DFT results

[TPSS] trigonal Ca2MnO3 in P-3m1, trigonal: largest spin moment on one atom = 4.427 μB
[HSE06] trigonal BaTaRhO6 in P312, trigonal, (11-20) surface plane, 10.5 Å thick layer: largest spin moment on one atom = 0.696 μB
[r2SCAN] monoclinic Ca2RhF8 in C2/m, monoclinic, (001) surface plane, 8.5 Å thick layer: largest spin moment on one atom = 0.623 μB
[r2SCAN] monoclinic MnCoO4 in C2/m, monoclinic: largest spin moment on one atom = 2.678 μB
[optPBE-vdW] monoclinic NaRuF6 in C2, monoclinic: largest spin moment on one atom = 2.080 μB
[r2SCAN] monoclinic LaAuS2 in Pc, monoclinic, As_S defect (next to 2 Au), site fraction 1/16 (remark: doubtful: the result may have an error that comes from the set-up or the analysis): largest spin moment on one atom = 0.263 μB
[HSE06] orthorhombic Al2VO5 in Cmcm, orthorhombic, (001) surface plane, 9.6 Å thick layer: largest spin moment on one atom = 0.792 μB
[PBEsol] tetragonal Ba4MgCuGe4O14 in P-4, tetragonal: largest spin moment on one atom = 0.604 μB, energy of mixing from Ba2CuGe2O7 and Ba2MgGe2O7 in the P-421m structure = 1.101 meV/atom
[r2SCAN+rVV10] NaCoF3 in Cmcm: largest spin moment on one atom = 2.680 μB [measured: NaCoF3 (Pnma): ordered moment = 3.4 μB (for Co, 4.2 K)]
[AM05] trigonal RbCaVCl6 in P312, trigonal: largest spin moment on one atom = 1.891 μB
[r2SCAN] tetragonal CaLaCo4As4 in P4/mmm, tetragonal, (101) surface plane, 14.8 Å thick layer (remark: doubtful: the cells may be in different spin or electronic states, so their differences needn't come from the stated change): largest spin moment on one atom = 1.274 μB
[r2SCAN+rVV10] orthorhombic CaFeGaO4 in Cmcm, orthorhombic: largest spin moment on one atom = 3.825 μB